Simulation summary

Calculations on rubidium bisulfide (RbHS) (Cmcm) (at 3 GPa, starting from the Ama2 structure) with DFT (PBEsol) yield an enthalpy relative to the Cmcm structure of 0.000 meV/atom.